Cu(100) with 8.9 F per nm² on its terrace, etch step *CuF + *F → CuF2(g) (the Cu is an adatom, and takes F from the terrace), 1.01 nm² cell
functional: r²SCAN+rVV10
remark: not checked against measurements; the open-shell product is less sure; the saddle may be that of another motion
overall barrier (largest rise from any state to a later one, desorption included): 3.09 eV

2H-WSe2, Pt_W defect
functional: DFT-HSE06
remark: spin-orbit coupling matters here, and is left out; not converged with the cell's size; less sure for a partly filled d or f shell
transition level above valence band (+1/0): 0.22 eV
transition level below conduction band (+1/0): 1.29 eV

Ne–Ag pair (neutral atoms, isolated), lowest electronic state obtained, classical binary collision, repulsive part of the potential only, energy in the centre-of-mass frame
functional: scalar-relativistic ωB97M-V
remark: not checked against measurements
momentum-transfer cross section (at 100 eV): 3.32 Å²
momentum-transfer cross section (at 300 eV): 1.93 Å²
momentum-transfer cross section (at 1000 eV): 0.961 Å²
momentum-transfer cross section (at 3000 eV): 0.451 Å²

Ca-substituted polar orthorhombic HfO2 with Ca on 3.12% of cation sites and 1.56% of the O sites vacant to compensate it, film orientation (111), biaxial strain 0%, one Hf31CaO63 SQS, switching path: uniform, via tetragonal
functional: r²SCAN+rVV10
mean travel of the anions relative to the cations: 0.535 Å
effective charge of an anion over its travel: -1.95 e

amorphous InGaO_x (In/Ga = 1/1), Ga atom (bonded to 4 O; 3.66 Å from the defect) at an O vacancy holding two H (charge 0; as two H on metals; the missing O was bonded to 1 In and 2 Ga; nearest metals Ga at 1.9 Å, Ga at 2.0 Å, In at 2.2 Å, In at 3.2 Å and Ga at 3.2 Å)
functional: DFT-r2SCAN
remark: such values missed their lab check; a learned potential made the glass
quadrupole coupling C_Q of ⁷¹Ga: -9.0 MHz
field-gradient asymmetry η: 0.74

substrate-free Hf0.5Zr0.5O2 film 6 cation layers thick, cut parallel to the (001) plane of the monoclinic P21/c crystal, Hf/Zr alternating plane by plane, εxx = εyy = +1.5%, unpassivated
functional: one-shot HSE06 on r²SCAN+rVV10 orbitals and geometries
remark: this method missed its lab check; the k-mesh can miss a band edge
ionisation energy (from the bulk band edge, face with the higher vacuum level): 8.35 eV
ionisation energy (from the bulk band edge, face with the lower vacuum level): 8.27 eV

the reaction Ti(HBr)(NH2)Br* → Ti(NH2)Br* + HBr* on N/Ti-terminated TiN(100)
functional: harmonic transition-state theory on optB88-vdW//rev-vdW-DF2
remark: the same calculation in rev-vdW-DF2 missed its lab check on barriers; freeing the products takes more than this barrier; a reactant or product has no intact minimum
log10 of the forward rate constant in s⁻¹ (200 °C): 11.6
log10 of the forward rate constant in s⁻¹ (300 °C): 11.8
log10 of the forward rate constant in s⁻¹ (400 °C): 12.0

SiI3* → SiI2* + I* on the Si-terminated NiSi2(111) surface
functional: optB88-vdW//rev-vdW-DF2
remark: the same calculation in rev-vdW-DF2 missed its lab check; an earlier saddle may be higher; no saddle was found on the path; a reactant or product has no intact minimum
energy of the proposed path's top above the adsorbed reactant: 0.07 eV

amorphous Si3N4 with 4.3×10¹⁴ cm⁻² NH2 and 4.3×10¹⁴ cm⁻² NH, reaction C2H7ClNSi* + H* → C2H8ClNSi at a full inhibitor layer of dichlorodimethylsilane (bound by SiMe2Cl2 + H* → SiC2H6Cl* + HCl; 2.6 per nm²), 1.16 nm² supercell
functional: HSE06-D3(BJ)//r²SCAN+rVV10
remark: r2SCAN+rVV10 missed its lab check on layers' densities and losses; its edge-sharing tetrahedra may be unusually reactive; one patch of a glass that a learned potential made; the slab has a lower form
reaction energy (to the separated products): 3.70 eV

gaseous Rh(Me-amd)(C2H4), name: (N,N'-dimethylacetamidinato)(ethylene)rhodium
functional: ωB97M-V//ωB97X-D3(BJ)
Rh 4d share of the orbital emptied by vertical ionization: 77 %
N 2p share of the orbital emptied by vertical ionization: 15 %
root-mean-square radius of the orbital emptied by vertical ionization: 1.4 Å

wurtzite AlN doped with Zr (6.25% of cation sites), charge-compensated by cation vacancies (2.08% of cation sites), stress-free, one Al44Zr3N48 SQS, most favourable unconstrained ferroelectric reversal path identified in a cell of 48 f.u.
functional: r²SCAN+rVV10
remark: not checked against measurements
switching barrier: 79.6 meV per formula unit

a-Al2O3 with an OH site density of 7.2 sites/nm², reaction O-H* + MoF6 → O-MoF5* + HF at a full inhibitor layer of bis(dimethylamino)dimethylsilane (bound by SiMe2(NMe2)2 + H* → SiC4H12N* + C2H7N; 1.8 per nm²), less one molecule per cell,, A = 1.11 nm², P = 10 Pa
functional: transition-state theory on optB88-vdW//r²SCAN+rVV10
remark: not checked against measurements; one patch of a glass that a learned potential made; the slab has a lower form; with estimated vibrations
log10 of the net rate per site in s⁻¹, ignoring competing reactions (250 °C): 4.1
log10 of the net rate per site in s⁻¹, ignoring competing reactions (400 °C): 3.4
log10 of the net rate per site in s⁻¹, ignoring competing reactions (550 °C): 2.7

bond scission of adsorbed CCHCHCHC(C)O that gives CCHCHCC(C)O* and H* on iridium (211)
functional: harmonic transition-state theory on r²SCAN+rVV10//rev-vdW-DF2
remark: the same calculation in rev-vdW-DF2 missed its lab check on barriers
log10 of the forward rate constant in s⁻¹ (200 °C): 6.2
log10 of the forward rate constant in s⁻¹ (300 °C): 7.4
log10 of the forward rate constant in s⁻¹ (400 °C): 8.3
log10 of the backward rate constant in s⁻¹ (300 °C, per site at unit coverages): 4.1

GaN, (V_Ga + B_Ga) complex, charge -2, spin 1/2, about C1 symmetry, nucleus: Ga with 4 N at 1.94 to 2.00 Å, 3.25 Å from the atom with the most spin
functional: DFT-HSE06
quadrupole coupling eQVzz/h of ⁶⁹Ga: -6.76 MHz
field-gradient asymmetry η: 0.81
net spin on the atom (in its Voronoi cell): -0.002 electrons
net p spin on the atom (in its PAW sphere): -0.001 electrons

nitrogen substituting for oxygen in amorphous gallium zinc oxide with Ga:Zn = 5:1, O site, first coordination shell in the undefected structure: 3 Ga at 1.83, 1.86, 1.93 Å
functional: HSE06 (relaxed in HSE06)
remark: a learned potential made the glass; not checked against measurements, and a related check on crystals missed; one site in one model; includes a lasting rearrangement of the glass
reaction energy of filling the O vacancy (negative if favourable) (from ½N2, charge 0 when empty and -1 when filled, Fermi level at the conduction band minimum): -1.10 eV
reaction energy of filling the O vacancy (negative if favourable) (from ½N2, charge +2 when empty and -1 when filled, Fermi level at the conduction band minimum): -3.36 eV

gaseous BH(CO), name: carbonylhydridoboron
functional: ωB97M-V//ωB97X-D3(BJ)
B 2p share of the orbital emptied by vertical ionization: 44 %
O 2p share of the orbital emptied by vertical ionization: 24 %
C 2p share of the orbital emptied by vertical ionization: 21 %
share of the orbital emptied by vertical ionization that lies outside the free atoms' occupied shells: 11 %
root-mean-square radius of the orbital emptied by vertical ionization: 1.5 Å